DFT results

Sr3Fe2O5 [Immm] was studied in r2SCAN+rVV10, where its net magnetization equals 0.00 μ_B/atom.

VFe₂B₂ [Amm2, no. 38] was studied in r2SCAN meta-GGA, where its computed energy gap equals 0.00 eV.

Within r2SCAN meta-GGA, Ir₃TeI₃Br₄ [P3m1, no. 156] is found to have a computed minimum direct band gap of 1.41 eV.

Within HSE06 hybrid DFT, Tb2Cl5F [Pm] (remark: 4f levels left out) is found to have a computed minimum direct band gap of 5.32 eV.

Within r2SCAN meta-GGA, LaCu₅Al₃ [Cmcm, no. 63] is found to have a ρ of 6.06 g/cm³, a cohesive energy of the solid of 4.05 eV/atom and a DOS at the Fermi level of 0.38 per eV per atom.

Within r2SCAN meta-GGA, NaCo₃O₆ [C2/m, no. 12] is found to have a V/N of 11.2 A^3/atom.

CoMn₂FeO₆(OH)₂ [Pm, no. 6] was studied in r2SCAN meta-GGA, where its rigidity modulus equals 128 GPa and its tensile modulus equals 315 GPa.

Within r2SCAN meta-GGA, V₃Cr₃BP₂ [P-62m, no. 189] (spin polarization neglected) is found to have a B_0 of 254 GPa.